{"formula": "PbGeSiN4", "sg": "Imma", "xc": "M05", "calculated band gap [eV]": 2.5}
{"formula": "CdAl₄P₄Te", "sg": "R3m, #160", "xc": "optB86b-vdW", "calculated band gap [eV]": 0.2}